[r2SCAN] PtRh2Sn4 [R-3m]: density of states at the Fermi level = 0.36 per eV per atom
[r2SCAN] Na3Y(BO3)2 [P21/c]: VB1–VB2 splitting = 0.00 eV